With r2SCAN, we obtain for PbBi6O12 (R-3, No. 148) an average volume per atom of 15.5 A^3/atom.
With r2SCAN+rVV10, we obtain for Cs8HBr4Cl3 (R-3m, No. 166) an average volume per atom of 43.3 A^3/atom.
Calculations on LiV2Br8 (C2/m, No. 12) with r2SCAN+U+rVV10 yield an average volume per atom of 30.7 A^3/atom.
With r2SCAN+rVV10, we obtain for RbZnInBr4 (P21/m) an average volume per atom of 32.7 A^3/atom.